{"compound": "tetragonal ZnCsAsS4", "space_group": "No. 82", "method": "r2SCAN+rVV10", "magnetization M [Bohr magnetons per atom]": 0.0}
{"compound": "rhombohedral V2Pd3F12", "space_group": "No. 148", "method": "r2SCAN+U", "magnetization M [Bohr magnetons per atom]": 0.1}
{"compound": "Y2MgS4", "space_group": "Cmc21", "method": "HSE06", "magnetization M [Bohr magnetons per atom]": 0.0}
{"compound": "La3Sb2Te4", "space_group": "Pmmn", "method": "r²SCAN", "magnetization M [Bohr magnetons per atom]": 0.0}
{"compound": "hexagonal Os3LuB2", "space_group": "No. 191", "method": "PBE", "magnetization M [Bohr magnetons per atom]": 0.0}
{"compound": "LaCu2Ge2", "space_group": "I4/mmm", "method": "PBE", "magnetization M [Bohr magnetons per atom]": 0.0}
{"compound": "CaSiF6", "space_group": "Fm-3m", "method": "r²SCAN", "magnetization M [Bohr magnetons per atom]": 0.0}
{"compound": "CaFeO3", "space_group": "Pnma", "method": "r2SCAN+U", "magnetization M [Bohr magnetons per atom]": 0.8}